Simulation summary

At the hybrid DFT (HSE06) level, chlorine adatom on free-standing single-layer 1T-PtSe2 shows an equilibrium charge state at midgap of 0.00 e, a maximum stable charge state of 1 e and a lower end of the range of stable charges of -1 e.
At the dielectric-dependent range-separated hybrid r2SCAN level, hafnium substituting for tungsten next to one hydrogen adatom in free-standing monolayer 2H-WSe2 (remark: a charge is only barely stable) shows an equilibrium charge state at midgap of -1 e, a maximum stable charge state of 1 e and a lower end of the range of stable charges of -1 e.
According to r2SCAN+rVV10, Ni substituting for N in free-standing single-layer h-BN has an equilibrium charge state at midgap of 0.00 e.
At the dielectric-dependent range-separated hybrid r2SCAN level, the Cl_S defect in freestanding single-layer 2H-WS2 at +4% biaxial strain shows an equilibrium charge state at midgap of 1 e, a maximum stable charge state of 1 e and a lower end of the range of stable charges of 0.00 e.
At the dielectric-dependent range-separated hybrid r2SCAN level, Se-substitutional P in freestanding ML 1T-HfSe2 shows an equilibrium charge state at midgap of -1 e, a maximum stable charge state of 1 e and a lower end of the range of stable charges of -1 e.
At the hybrid DFT (HSE06) level, intralayer Ti interstitial in free-standing monolayer 2H-MoSe2 shows an equilibrium charge state at midgap of 0.00 e, a maximum stable charge state of 1 e and a lower end of the range of stable charges of -1 e.
At the dielectric-dependent range-separated hybrid r2SCAN level, S-substitutional As in freestanding ML 1T-ZrS2 (remark: a further charge may be stable) shows an equilibrium charge state at midgap of -1 e, a maximum stable charge state of 2 e and a lower end of the range of stable charges of -1 e.
According to r2SCAN+rVV10, free-standing 2H-MoS2 monolayer containing W_Mo beside V_S has an equilibrium charge state at midgap of 0.00 e.
At the rev-vdW-DF2 level, Hf-substitutional Fe in freestanding ML 1T-HfS2 shows an equilibrium charge state at midgap of 0.00 e.
At the hybrid DFT (HSE06) level, C on Se's site in free-standing monolayer MoSSe (Janus 2H) shows an equilibrium charge state at midgap of 0.00 e, a maximum stable charge state of 0.00 e and a lower end of the range of stable charges of -1 e.
At the r2SCAN+rVV10 level, Se on Zr's site in free-standing monolayer 1T-ZrSe2 shows an equilibrium charge state at midgap of 0.00 e.
According to r2SCAN+rVV10, interstitial H inside the layer in free-standing monolayer InSe has an equilibrium charge state at midgap of 1 e.